Simulation summary

Task: estimate the PBEsol with a finer k-mesh on r²SCAN+rVV10 geometries result for a CoAl(001)/KNbO$_3$(001)/CoAl(001) capacitor (P4mm film, Co-terminated electrodes) under short-circuit boundary conditions (thickness 17 cation planes, terminated by KO, CoAl in the CsCl structure strained to match the ferroelectric, abrupt junctions, single-domain state) (remark: the same calculation in r2SCAN+rVV10 missed its lab check; sensitive to spin; carriers spilled into the film in r2SCAN+rVV10, so barriers and fields reflect a pinned band edge, not the interface; includes any change in the interface's bonding).
Answer: change in the interfacial barrier E$_C$ − E$_F$ on ferroelectric switching (P away from minus toward the electrode) 0.57 eV

Q: What does scalar-relativistic r²SCAN give for the Be–Ag pair (neutral atoms, isolated) (energetically most favorable electronic state identified)?
A: The ΔE from the lowest to the next-lowest electronic configuration found at R = 0.125 Å is 0.74 eV, the ΔE from the lowest to the next-lowest electronic configuration found at R = 0.15 Å is 0.69 eV, the ΔE from the lowest to the next-lowest electronic configuration found at R = 0.2 Å is 0.39 eV, the ΔE from the lowest to the next-lowest electronic configuration found at R = 0.5 Å is 0.85 eV, the ΔE from the lowest to the next-lowest electronic configuration found at R = 0.6 Å is 0.54 eV and the ΔE from the lowest to the next-lowest electronic configuration found at R = 0.7 Å is 0.33 eV.

Q: What does r²SCAN+rVV10 on rev-vdW-DF2 geometries give for an ordered monolayer of the silanetriol C12H28O3Si (O-H* + R-Si(OH)3 → O-Si(OH)2R* + H2O, R = dodecyl) on β-Si$_3$N$_4$(0001) surface bearing 6.0 OH and 6.0 NH per square nanometer (2 molecules/nm², 1 per cell) (remark: not checked against measurements; the silanes aren't cross-linked)?
A: The ΔE$_{rxn}$ per molecule (vs uncoated surface + gas, negative if favourable) is -1.57 eV.

Q: What does rev-vdW-DF2 give for the reaction Ta((CH3)3CN)(N(CH3)2)3(g) + 2 SiH3CH3(g) → TaSi2(s) + CH3C(CH2)CH3(g) + 1/3 CH3CHCH2(g) + 3 CH3NCH2(g) + HCN(g) + 13/2 H2(g) (remark: this method missed its lab check, putting depositions too far uphill)?
A: The reaction energy (electronic) is 6.73 eV, the thermodynamic driving force as ΔG of reaction at 200 °C, each gas at 1 bar is 0.01 eV, the thermodynamic driving force as ΔG of reaction at 300 °C, each gas at 1 bar is -1.15 eV and the thermodynamic driving force as ΔG of reaction at 400 °C, each gas at 1 bar is -2.33 eV.

Q: What does transition-state theory on optB88-vdW//r²SCAN+rVV10 give for the reaction HfCl4 → HfCl3* + Cl* on wurtzite CoO(0001) with 5.7 bridging OH per nm² (a model of cobalt's native oxide) (1.40 nm² cell, gas at 10 Pa) (remark: r2SCAN+rVV10 missed its lab check on sticking probabilities; includes a rearrangement of the surface; this method nearly closes the oxide's gap)?
A: The log10(r$_{net}$ / s⁻¹) per site at 150 °C, competing reactions neglected is 4.1, the log10(r$_{net}$ / s⁻¹) per site at 250 °C, competing reactions neglected is 3.8, the log10(r$_{net}$ / s⁻¹) per site at 350 °C, competing reactions neglected is 3.5 and the log10(r$_{net}$ / s⁻¹) per site at 450 °C, competing reactions neglected is 3.1.

Q: What does r²SCAN+rVV10 with PBEsol's Born charges and ε∞ give for perovskite SrHfO3 with 2 Sc for Hf and 1 O vacancy in 8 formula units (lowest arrangement found, stress-free, space group Pm, pseudocubic axes a ≤ b ≤ c, single domain at 0 K and fixed strain) (remark: this method missed its lab check)?
A: The avg. static dielectric constant κ is 25.3, the static ε$_r$ (E ∥ a) is 26.6, the static ε$_r$ along b is 24.8 and the static relative permittivity along the c axis is 24.5.

Q: What does r²SCAN+rVV10 give for the reaction MoO2Cl2 → MoO2Cl* + Cl* at a full inhibitor layer of acetic acid (bound by AcOH → C2H3O2* + ½ H2; 7.6 per nm²) on pristine Ru(0001) (A = 1.57 nm² per cell) (remark: the inhibitors move aside, over an unknown barrier)?
A: The reacting Mo-Cl distance at the transition state is 2.60 Å and the reacting Cl-Ru distance at the transition state is 2.86 Å.

Task: estimate the r2SCAN result for arsenic replacing oxygen in α-quartz silicon dioxide [P3$_2$21] (total magnetization (μB): 1 for q = +2, 0 for q = +1, metastable minimum for q = +2) (remark: the spin is unsure; a lower state was found).
Answer: ΔQ (+2/+1) 7.03 amu^½ Å and max. atomic displacement, +2/+1 0.54 Å

Task: estimate the transition-state theory on optB88-vdW//r²SCAN+rVV10 result for the reaction O-H* + Hf(NMe2)4 → O-Hf(NMe2)3* + HNMe2 (Hf(NMe2)4 = tetrakis(dimethylamido)hafnium) at a full inhibitor layer of CF3COOH (bound by CF3COOH + OH* → C2O2F3* + H2O; 4.2 per nm²), less one molecule per cell, on a-HfO$_2$ with a surface OH coverage of 6.7 per nm² (in-plane cell area 1.19 nm², pressure of the gas 10 Pa) (remark: not checked against measurements; from a constrained structure, not a true saddle; one patch of a glass that a learned potential made; with estimated vibrations).
Answer: Arrhenius activation energy referenced to the adsorbed state at 250 °C 0.56 eV, decadic logarithm of the rate coefficient in s⁻¹ for reaction out of the adsorbed state at 250 °C 4.5, log10 of the reverse rate constant in s⁻¹ at 250 °C 9.1 and log10 of the reaction probability per surface collision at 250 °C -4.2

Task: estimate the B2GP-PLYP-D3(BJ)//ωB97X-D3(BJ) result for the gas-phase dissociative electron attachment e⁻ + ZrCl4(OH2) → ZrCl3(OH2)⁻ + Cl (remark: not checked against measurements; a ground state's spin is unsure).
Answer: thermochemical onset at 0 K 3.76 eV

Q: What does ωB97X-D3(BJ) give for the gas-phase silylation HfF4 + SiH2Cl2 → Hf(SiHCl2)F3 + HF?
A: The ΔS$_{rxn}$ at 298 K and 1 bar is 2.6 J/(mol K) and the vibrational zero-point term in Δ$_r$H is -2.2 kJ mol⁻¹.

Task: estimate the r2SCAN result for a Zn atom (neighbours O at 1.96, 1.96, 2.00 and 2.00 Å; H at 1.69 Å; nearest metal Zn at 2.96 Å; 1.69 Å from the defect) at interstitial H (charge 0; as H on metal; nearest metals Zn at 1.7 Å, In at 2.1 Å, In at 2.5 Å, Zn at 2.9 Å and Zn at 3.0 Å) in amorphous In-Zn mixed oxide with a molar In-to-Zn ratio of 1:2 (remark: a learned potential made the glass; the structure isn't a minimum in HSE06; this form is never the stable one in HSE06).
Answer: s-like net spin within the atom's PAW radius -0.013 electrons, spin-up minus spin-down p occupancy of the atom's PAW sphere -0.008 electrons and n$_d$↑ − n$_d$↓ in the atom's PAW sphere 0.094 electrons

Q: What does r²SCAN+rVV10 give for oxygen vacancy (V_O) close to the interface between amorphous HfO$_2$ and amorphous In$_2$O$_3$ (0.7 Å into the amorphous HfO2 from interface 2, total charge 0, reaction: the O vacancy + H2 → 2 H on its cations) (remark: one path at one site in one model; the H2 is bound to the site; more than one step, with one saddle converged; not checked against measurements)?
A: The reverse energy barrier is 0.95 eV.

Task: estimate the HSE06 on r²SCAN geometries result for an O atom (bonded to 1 In and 2 Ga; 3.54 Å from the defect) at interstitial H (charge -1; as a hydroxyl; nearest metals Ga at 2.4 Å, In at 2.4 Å, Zn at 2.5 Å, Zn at 2.7 Å and In at 3.1 Å) in amorphous mixed oxide of indium, gallium and zinc in the atomic proportions 2:2:1 (remark: such values missed their lab check; a learned potential made the glass; metals trap two of the electrons, and in HSE06 such forms are almost never as stable as charge +1; includes a lasting rearrangement of the glass).
Answer: ¹⁷O QCC (C_Q) 5.67 MHz

Task: estimate the r²SCAN + T-matrix and Boltzmann transport result for Y on Si's site in diamond cubic Si [Fd-3m] (charge +1, Y relaxed off the site, no free-carrier scattering, 1e20 defects/cm³) (remark: this method missed its lab check on dopants that give free carriers; rough, as its electronic state depends on the k-points; sensitive to a small gap between the defect's levels).
Answer: phonon thermal conductivity at 300 K with the defect's mass mismatch but unchanged force constants 91.4 W m⁻¹ K⁻¹ and phonon thermal conductivity at 300 K with defect-induced force-constant changes but no mass difference 68.7 W m⁻¹ K⁻¹

Q: What does PBEsol + Boltzmann transport with a constant mean free path give for Au3Cd [Pm-3m] (r2SCAN structure) (remark: not checked against measurements)?
A: The Δρ$_⊥$/ρ$_0$ (orbital, averaged over three axes, Bλ = 100 T·nm) is 2.3 %, the Δρ$_⊥$/ρ$_0$ (orbital, averaged over three axes, Bλ = 1000 T·nm) is 41 %, the relative resistivity change from orbital motion in a longitudinal magnetic field, averaged over three axes at Bℓ = 100 T nm is 1.2 % and the relative resistivity change from orbital motion in a longitudinal magnetic field, averaged over three axes at Bℓ = 1000 T nm is 17 %.

Q: What does RPBE give for vanadium (V, which isn't a vacancy) on Zr's site in rock-salt ZrN [Fm-3m] (remark: not checked against measurements)?
A: The diagonal component of the isotropic elastic dipole tensor, P$_{11}$ = P$_{22}$ = P$_{33}$ (positive for lattice expansion) is -6.8 eV.

Task: estimate the HSE06 result for polar orthorhombic (Pca21) Hf0.75Zr0.25O2 with uncompensated vacancies on 4.69% of the O sites (stress-free, one quasi-random Hf24Zr8O61 cell, single domain, axis 1 the long one and 3 along the polarization as counted from fluorite) (remark: not checked against measurements).
Answer: stiffness tensor element c$_{11}$ 366 GPa, stiffness tensor element c$_{22}$ 397 GPa, stiffness tensor element c$_{33}$ 379 GPa, stiffness tensor element c$_{23}$ 127 GPa, stiffness tensor element c$_{13}$ 107 GPa and stiffness tensor element c$_{12}$ 143 GPa

Q: What does PBEsol give for O substituting for Si in an off-center position in dinickel silicide (Ni$_2$Si) [Pnma] (remark: not checked against measurements)?
A: The ΔE$_f$ relative to the most stable O site (Ni-rich limit set by E$_f$ = 0 for a native defect) is 0.15 eV, the ΔE$_f$ relative to the most stable O site (Si-rich limit set by E$_f$ = 0 for a native defect) is 3.20 eV and the formation energy relative to the most stable O site, at the midpoint of the chemical potential range is 1.57 eV.

Task: estimate the PBEsol on rescaled r²SCAN geometries result for the Cu-Cu pair (Cu on Al's site) in Al [Fm-3m] (108-site supercell, 4.86 Å apart, on lattice sites 4.88 Å apart, sharing 2 host neighbours) (remark: the same calculation in r2SCAN missed its lab check on indium's pairs in Cu and Ag; takes r2SCAN's k-mesh correction, which is too large for this functional; may not be converged with the k-mesh).
Answer: E$_b$ (positive if bound) 0.016 eV

Task: estimate the r2SCAN result for low-density amorphous InGaZnO$_4$ (mass density 5.24 g/cm³) containing an H_i defect (charge state -1, H bonded to two In atoms (1.79 and 1.92 Å), closest O 2.35 Å away from H) (remark: a learned potential made the glass; this method's wavenumbers just missed their lab check).
Answer: highest harmonic vibrational frequency of H 1641 1/cm and Bader charge of H -0.41 e

Task: estimate the LAK + Boltzmann transport result for hcp Ru(0001) under a thin melt-quenched Al2O3 layer (layer of 49 atoms per nm², mean of 2 samples, 101 Å² surface cell) (remark: the same calculation in r2SCAN missed its lab check; a learned potential made the layer).
Answer: fraction of drift momentum lost in surface scattering, 1 - p (0 if specular) 0.496 and resistivity size-effect coefficient per surface, Δρ × t, thick-film limit 3.56 μΩ cm nm

Q: What does RPBE ΔSCF on r²SCAN+rVV10 geometries give for a surface Ru atom (bonded to H, 6 Al and 4 Ru, and to Si of the adsorbate; 0.1 Å above the adsorbate-free surface's top heavy atom; one of 2 alike) beside reacted SiH3(NiPr2) (split into C6H15NSi (on Al and Ru) and 2 × H (on Ru)) on bare RuAl (110) substrate (surface concentration Γ = 1.00 nm⁻²) (remark: its lab check passed, but had no case like this; its calibration, in a metal, may not carry over; other products may be lower)?
A: The Ru 3d5/2 core-electron binding energy (CEBE) from E$_F$ on a scale anchored to one measured line is 278.97 eV.

Task: estimate the LDA result for wurtzite Al$_{0.75}$Sc$_{0.25}$N co-doped with Ti on 8.33% of cation sites and C on 8.33% of anion sites (no applied stress, one SQS realization with cell contents Al$_{32}$Sc$_{12}$Ti$_4$C$_4$N$_{44}$) (remark: the same calculation in r2SCAN+rVV10 missed its lab check).
Answer: high-frequency relative permittivity ε$_∞$ perpendicular to c 5.82 and ε$_∞$ parallel to c 6.35

Q: What does optB88-vdW//rev-vdW-DF2 give for the reaction Ta(NH)Br3* → TaNBr3* + H* on N-terminated ε-TaN(10-11) (remark: this method puts whole depositions too far uphill)?
A: The reaction energy with each species adsorbed separately is -1.23 eV.

Task: estimate the one-shot HSE06 on r²SCAN+rVV10 orbitals and geometries result for a free-standing wurtzite (P6_3mc) AlN(0001) slab with 6 cation layers (3 each of F⁻ and H⁺ adsorbed on the positive and negative surfaces, respectively, per 2×2 cell of 33 Å²) (remark: this method missed its lab check; sensitive to the arrangement of H; the k-mesh can miss a band edge).
Answer: ionisation potential from the bulk valence band maximum at the positively polarised face 10.20 eV and depth of the bulk valence band maximum below the vacuum level of the negative polar face 4.82 eV

Q: What does rev-vdW-DF2 give for the surface reaction MoI$_2$(ads) + H(ads) → MoI(ads) + HI(ads) on Si-terminated hexagonal MoSi$_2$(10$\bar{1}$1) (remark: this method puts whole depositions too far uphill)?
A: The reaction energy with each species adsorbed separately is 1.44 eV.

Q: What does r²SCAN ΔSCF give for magnesium replacing germanium in hexagonal germania (charge -2, atom: Ge with 4 O at 1.69 to 1.79 Å, 3.2 Å from the defect) (remark: such values missed their lab check)?
A: The ΔE$_B$(Ge 2p) relative to the perfect crystal is -1.83 eV, the initial-state contribution to the Ge 2p core-level shift relative to the perfect crystal is -1.85 eV and the screening contribution to the Ge 2p binding-energy shift with respect to the pristine crystal is 0.02 eV.

Q: What does ωB97M-V//PBE0-D3(BJ) give for the gas-phase reaction IrCp(CO)2 → IrCp(CO) + CO (remark: not checked against measurements; a ground state's spin is unsure)?
A: The reaction enthalpy Δ$_r$H at T = 298 K is 271.4 kJ mol⁻¹.

Q: What does r2SCAN give for an O atom (neighbours Ga at 1.85 Å (which has 4 O), Ga at 1.88 Å (3 O), In at 2.12 Å (5 O); 3.18 Å from the defect) at an O vacancy (charge +1; the missing O was bonded to 2 Ga and 1 Zn; nearest metals Ga at 1.8 Å, Zn at 2.1 Å, Ga at 2.2 Å, Zn at 2.8 Å and Ga at 3.2 Å) in amorphous In-Ga-Zn oxide (In:Ga:Zn = 2:3:1) (remark: not checked against measurements; a learned potential made the glass; it may ionize in a larger cell; this form is never the stable one in HSE06)?
A: The ¹⁷O Fermi contact term is -89.0 MHz, the ¹⁷O HFC tensor principal value of least magnitude is -81.0 MHz, the intermediate-magnitude ¹⁷O A-tensor principal component is -81.0 MHz and the principal ¹⁷O hyperfine coupling constant of largest magnitude is -104 MHz.

Task: estimate the PBEsol result for the (221) surface of Al3Sc (L12 structure, unreconstructed, vicinal to (111), lowest-energy edge termination in PBEsol at midway chemical potentials, whose least coordinated atom is Sc with 7 neighbours, with 0.33 more Sc atoms per period than the crystal and its terraces would have) (remark: not checked against measurements).
Answer: WF 3.96 eV

Task: estimate the r2SCAN result for the complex formed by boron replacing silicon and interstitial fluorine in 4H-silicon carbide (4H polytype, charge 0, on the Si site with 4 C at 1.89 to 1.90 Å, atom: F with 1 C at 1.49 Å and 1 B at 1.52 Å, part of the defect).
Answer: ground-state Bader charge of F -0.77 e